Simulation summary

- ordered Ta1.5Nb1.5Pt [R32, #155], neutral Pt on the Nb site, simulation box of 32 atoms: r2SCAN meta-GGA near-Fermi-level density of states (DOS, window half-width ≈ 0.4 eV) 0.864 states/eV per atom